* thorium germanate (ThGeO4) (I41/amd, #141): r2SCAN meta-GGA (remark: without LO-TO splitting) top zone-centre optical mode 827 cm-1
* NaGe2N3 (Cmc21): r2SCAN meta-GGA (remark: without LO-TO splitting) top zone-centre optical mode 923 cm-1
* CoKCs2F6 (Immm, #71): r2SCAN+U (remark: without LO-TO splitting) top zone-centre optical mode 513 cm-1
* AgRuS2O8 (C2/m, #12): r2SCAN meta-GGA (remark: without LO-TO splitting) top zone-centre optical mode 1278 cm-1
* 3R-zirconium dichloride: r2SCAN+rVV10 (remark: without LO-TO splitting) top zone-centre optical mode 343 cm-1
* sodium cobalt phosphate (NaCoPO4) (P21/c, #14): r2SCAN+U (remark: without LO-TO splitting) top zone-centre optical mode 1144 cm-1
* SnCu3Cs2F12 (R-3m, #166): r2SCAN meta-GGA (remark: has imaginary modes; without LO-TO splitting) top zone-centre optical mode 569 cm-1
* Ca3Pd2 (R-3): r2SCAN meta-GGA (remark: without LO-TO splitting) top zone-centre optical mode 211 cm-1
* köttigite (Zn3(AsO4)2·8H2O): r2SCAN+rVV10 (remark: without LO-TO splitting) top zone-centre optical mode 3493 cm-1
* Pt2SrBa3O9 (P-3m1, #164): r2SCAN meta-GGA (remark: has imaginary modes; without LO-TO splitting) top zone-centre optical mode 757 cm-1
* VInSbF6 (P3, #143): r2SCAN+U+rVV10 (remark: without LO-TO splitting) top zone-centre optical mode 465 cm-1
* HfCrAgS4 (Cm, #8): r2SCAN meta-GGA (remark: without LO-TO splitting) top zone-centre optical mode 357 cm-1